First-principles data

1. O vacancy with added 2 H near the interface of SiO2 on 4H-SiC(11-20), 0.6 angstroms inside the SiO2 (amorphous) from interface 1: TASK (remark: one site in one model; one charge is only metastable; the passivant doesn't stay bonded at the defect; a nearby site is lower; a lower state of another sort isn't counted; the same calculation in HSE06 missed its lab check) transition level above valence band of 4H-SiC (+4/+2) -1.99 eV